Computed values

With transition-state theory on r2SCAN+rVV10, we obtain for (1-ethyl-1,4-cyclohexadiene)(ethylbenzene)ruthenium adsorbed on a full inhibitor layer of (dimethylamino)trimethylsilane (bound by SiMe3(NMe2) + H* → SiC3H9* + C2H7N; 2.8 per nm²) on a-SiO2 slab with 4.1 surface OH per nm² (1.45 nm² surface unit cell) (remark: not checked against measurements; crowded by its periodic images; one patch of a glass that a learned potential made; the slab has a lower form; with estimated vibrations) a log10 of the molecular desorption rate constant in s⁻¹ at 150 °C of 12.9.